{"compound": "Ca₂ZrPt₇P₃", "space_group": "I4̄m2", "method": "r²SCAN", "mean Bader basin volume (Ca) [Å³]": 12.4, "mean Bader basin volume (Zr) [Å³]": 11.6, "mean Bader basin volume (Pt) [Å³]": 20.2, "mean Bader basin volume (P) [Å³]": 15.5}
{"compound": "LaYAg2Sn2", "space_group": "P3m1", "method": "r²SCAN", "mean Bader basin volume (La) [Å³]": 24.0, "mean Bader basin volume (Y) [Å³]": 17.0, "mean Bader basin volume (Ag) [Å³]": 24.6, "mean Bader basin volume (Sn) [Å³]": 30.8}
{"compound": "TiPtZnAl", "space_group": "F4̄3m", "method": "r²SCAN", "mean Bader basin volume (Ti) [Å³]": 9.9, "mean Bader basin volume (Pt) [Å³]": 26.9, "mean Bader basin volume (Zn) [Å³]": 15.3, "mean Bader basin volume (Al) [Å³]": 7.5}
{"compound": "roubaultite (Cu₂U₃O₈(CO₃)₂(OH)₂·4H₂O)", "method": "r²SCAN+U+rVV10", "mean Bader basin volume (Cu) [Å³]": 9.8, "mean Bader basin volume (U) [Å³]": 14.2, "mean Bader basin volume (H) [Å³]": 1.7, "mean Bader basin volume (C) [Å³]": 3.3, "mean Bader basin volume (O) [Å³]": 15.3}
{"compound": "Rb₂SnSb", "space_group": "Pbcm", "method": "r²SCAN+rVV10", "mean Bader basin volume (Rb) [Å³]": 30.5, "mean Bader basin volume (Sn) [Å³]": 41.2, "mean Bader basin volume (Sb) [Å³]": 51.4}
{"compound": "ZrCu₂Al₂", "space_group": "P4/nmm", "method": "r²SCAN", "mean Bader basin volume (Zr) [Å³]": 15.8, "mean Bader basin volume (Cu) [Å³]": 21.9, "mean Bader basin volume (Al) [Å³]": 9.0}
{"compound": "V₃SeBr₇", "space_group": "Cm", "method": "r²SCAN+U+rVV10", "mean Bader basin volume (V) [Å³]": 10.4, "mean Bader basin volume (Se) [Å³]": 30.5, "mean Bader basin volume (Br) [Å³]": 32.1}
{"compound": "Cs₃La₃PuTe₈", "space_group": "R3̄m", "method": "r²SCAN+rVV10", "mean Bader basin volume (Cs) [Å³]": 40.9, "mean Bader basin volume (La) [Å³]": 23.9, "mean Bader basin volume (Pu) [Å³]": 22.5, "mean Bader basin volume (Te) [Å³]": 52.1}
{"compound": "KNaThF₆", "space_group": "P3̄", "method": "r²SCAN", "mean Bader basin volume (K) [Å³]": 18.6, "mean Bader basin volume (Na) [Å³]": 8.9, "mean Bader basin volume (Th) [Å³]": 16.0, "mean Bader basin volume (F) [Å³]": 15.0}
{"compound": "Rh6CuZn", "space_group": "C2/m", "method": "r²SCAN", "mean Bader basin volume (Rh) [Å³]": 14.5, "mean Bader basin volume (Cu) [Å³]": 10.4, "mean Bader basin volume (Zn) [Å³]": 10.2}
{"compound": "SrCaGaSn", "space_group": "Amm2", "method": "r²SCAN", "mean Bader basin volume (Sr) [Å³]": 22.0, "mean Bader basin volume (Ca) [Å³]": 16.9, "mean Bader basin volume (Ga) [Å³]": 38.1, "mean Bader basin volume (Sn) [Å³]": 45.9}
{"compound": "Tl2BaTcI8", "space_group": "P-1", "method": "r²SCAN+rVV10", "mean Bader basin volume (Tl) [Å³]": 32.7, "mean Bader basin volume (Ba) [Å³]": 30.5, "mean Bader basin volume (Tc) [Å³]": 16.1, "mean Bader basin volume (I) [Å³]": 46.6}
{"compound": "PtAu₄", "space_group": "I4/m", "method": "r²SCAN", "mean Bader basin volume (Pt) [Å³]": 17.3, "mean Bader basin volume (Au) [Å³]": 16.9}
{"compound": "Hf₂Mo₂C₃", "space_group": "C2/m", "method": "r²SCAN", "mean Bader basin volume (Hf) [Å³]": 12.1, "mean Bader basin volume (Mo) [Å³]": 15.3, "mean Bader basin volume (C) [Å³]": 11.4}
{"compound": "MoFeIr2", "space_group": "I4/mmm", "method": "r²SCAN", "mean Bader basin volume (Mo) [Å³]": 12.4, "mean Bader basin volume (Fe) [Å³]": 10.0, "mean Bader basin volume (Ir) [Å³]": 16.9}
{"compound": "TiNbNi₂Si₄", "space_group": "P4mm", "method": "r²SCAN", "mean Bader basin volume (Ti) [Å³]": 9.8, "mean Bader basin volume (Nb) [Å³]": 13.8, "mean Bader basin volume (Ni) [Å³]": 11.8, "mean Bader basin volume (Si) [Å³]": 15.3}